Simulation summary

Compound, Space group, System, measured, Theory, Remark, Result
trigonal Mo3STe5, P3m1, -, -, r2SCAN+rVV10, -, density 7.256 g/cm³; mean distance to the nearest neighbour 2.663 Å; lattice constant a 3.467 Å; lattice constant c 21.06 Å; mean distance from the Mo site to its first shell of neighbours 2.665 Å
Ti3Se5S, P31m, -, -, r2SCAN+D3(BJ), -, density 4.920 g/cm³; mean distance to the nearest neighbour 2.484 Å; lattice constant a 6.077 Å; lattice constant c 6.021 Å; mean distance from Se to its 3 nearest neighbours 2.546 Å; mean distance from S to its 3 nearest neighbours 2.411 Å
tetragonal B3N2Sb, P-4m2, -, -, r²SCAN, -, density 5.279 g/cm³; mean distance to the nearest neighbour 1.829 Å; lattice constant a 2.706 Å; lattice constant c 15.65 Å; mean distance from the N site to its 4 nearest neighbours 1.608 Å
tetragonal Cu4Pd3Ir, P4/mmm, -, -, r²SCAN, -, density 12.06 g/cm³; mean distance to the nearest neighbour 2.617 Å; lattice constant a 2.719 Å; lattice constant c 14.27 Å; mean distance from the Cu site to its first shell of neighbours 2.725 Å
tetragonal Ga2ZnPt3, P4/mmm, -, -, r²SCAN, -, density 14.96 g/cm³; mean distance to the nearest neighbour 2.664 Å; lattice constant a 3.222 Å; lattice constant c 8.449 Å; mean distance from the Pt site to its 8 nearest neighbours 2.678 Å
trigonal Pb3SnHg4S4, P3m1, -, -, PBEsol, -, density 8.834 g/cm³; mean distance to the nearest neighbour 2.780 Å; lattice constant a 8.296 Å; lattice constant c 5.270 Å; mean distance from Sn to its 6 nearest neighbours 2.870 Å; mean distance from Pb to its 6 nearest neighbours 3.006 Å
monoclinic KC2O2, C2/m, -, -, PBEsol, -, density 1.958 g/cm³; mean distance to the nearest neighbour 1.542 Å; lattice constant a 12.49 Å; lattice constant b 6.755 Å; lattice constant c 3.876 Å; β of the conventional cell 99.22 °
orthorhombic AlInPSb, Pmm2, -, -, r²SCAN, -, density 4.504 g/cm³; mean distance to the nearest neighbour 2.568 Å; lattice constant a 4.235 Å; lattice constant b 4.267 Å; lattice constant c 12.02 Å; mean distance from the Al site to its 4 nearest neighbours 2.498 Å
trigonal Ti3TaC2N2, P3m1, -, -, PBEsol, -, density 7.539 g/cm³; mean distance to the nearest neighbour 2.164 Å; lattice constant a 3.012 Å; lattice constant c 10.56 Å; mean distance from the Ti site to its 6 nearest neighbours 2.173 Å
monoclinic SnCl3, C2/m, at 8 GPa, -, r2SCAN+D3(BJ), "doubtful: the cells may differ in a second way, such as a distortion that only some of them made, so their differences needn't come from the stated change", density 4.180 g/cm³; mean distance to the nearest neighbour 2.348 Å; shortest distance from Cl to its first shell of neighbours 2.310 Å; longest distance from Cl to its first shell of neighbours 2.462 Å; change in volume -34.85 %
orthorhombic MgSiO3, Pmma, -, "MgSiO3 (enstatite, Pbca): density = 3.2 g/cm³ (298 K)", r2SCAN+D3(BJ), -, density 3.102 g/cm³; mean distance to the nearest neighbour 1.688 Å; lattice constant a 8.395 Å; lattice constant b 2.854 Å; lattice constant c 4.485 Å; shortest distance from Mg to another atom 1.945 Å
orthorhombic HgBeS2, Pmn21, -, -, r²SCAN, -, density 5.880 g/cm³; mean distance to the nearest neighbour 2.201 Å; lattice constant a 3.712 Å; lattice constant b 7.739 Å; lattice constant c 5.382 Å; shortest distance from Hg to another atom 2.511 Å
ZnAl2O4, Imma, -, "ZnAl2O4 (gahnite, Fd-3m): density = 4.62 g/cm³ (298 K)", r²SCAN, -, density 4.599 g/cm³; mean distance to the nearest neighbour 1.847 Å; lattice constant a 5.649 Å; lattice constant b 5.758 Å; lattice constant c 8.140 Å; mean distance from the Al site to its first shell of neighbours 1.883 Å
cubic Mg4SSe3, Pm-3m, +1.6% uniaxial strain along [110], -, r²SCAN, -, density 3.826 g/cm³; mean distance to the nearest neighbour 2.689 Å; shortest distance from Mg to its first shell of neighbours 2.689 Å; longest distance from Mg to its first shell of neighbours 2.718 Å; mean transverse strain -0.334 %
trigonal P2Se3, P-3m1, -, -, r2SCAN+D3(BJ), -, density 4.741 g/cm³; mean distance to the nearest neighbour 2.544 Å; lattice constant a 3.608 Å; lattice constant c 9.283 Å; mean distance from the P site to its 6 nearest neighbours 2.589 Å
tetragonal V3O4, I4/mmm, -, -, r²SCAN, doubtful, density 5.243 g/cm³; mean distance to the nearest neighbour 2.035 Å; lattice constant a 4.069 Å; lattice constant c 8.294 Å; mean distance from the V site to its 6 nearest neighbours 2.044 Å
monoclinic Ag4V, C2/m, -, -, PBEsol, -, density 9.840 g/cm³; mean distance to the nearest neighbour 2.819 Å; lattice constant a 8.991 Å; lattice constant b 4.005 Å; lattice constant c 6.367 Å; β of the conventional cell 134.8 °
tetragonal TiAg2BeSe4, I-42m, -, -, r²SCAN, -, density 5.222 g/cm³; mean distance to the nearest neighbour 2.378 Å; lattice constant a 5.561 Å; lattice constant c 12.10 Å; mean distance from the Se site to its 4 nearest neighbours 2.489 Å
AlNiCu2, Pmm2, -, -, r²SCAN, -, density 7.554 g/cm³; mean distance to the nearest neighbour 2.466 Å; lattice constant a 2.709 Å; lattice constant b 3.262 Å; lattice constant c 5.292 Å; mean distance from the Al site to its 12 nearest neighbours 2.563 Å
CuAg, P4/nmm, -, CuAg (amorphous): density = 9.75 g/cm³ (metallic glass), r²SCAN, -, density 9.899 g/cm³; mean distance to the nearest neighbour 2.585 Å; lattice constant a 2.811 Å; lattice constant c 7.276 Å; mean distance from the Cu site to its 12 nearest neighbours 2.661 Å
orthorhombic Al4Rh2Pt, Cmmm, -, -, r²SCAN, -, density 8.110 g/cm³; mean distance to the nearest neighbour 2.567 Å; lattice constant a 5.801 Å; lattice constant b 8.525 Å; lattice constant c 4.213 Å; mean distance from the Pt site to its 12 nearest neighbours 2.716 Å
LiAgB2Te4, I-4, -, -, HSE06, -, density 5.687 g/cm³; mean distance to the nearest neighbour 2.403 Å; lattice constant a 6.107 Å; lattice constant c 10.13 Å; mean distance from the Te site to its 2 nearest neighbours 2.286 Å
YZrAs2, R-3m, -, -, r²SCAN, -, density 6.163 g/cm³; mean distance to the nearest neighbour 2.786 Å; lattice constant a 3.962 Å; lattice constant c 19.62 Å; mean distance from the As site to its 6 nearest neighbours 2.813 Å
MoNi2Al3, P4/mmm, -, -, r²SCAN, -, density 6.331 g/cm³; mean distance to the nearest neighbour 2.519 Å; lattice constant a 2.764 Å; lattice constant c 10.10 Å; mean distance from the Mo site to its 12 nearest neighbours 2.800 Å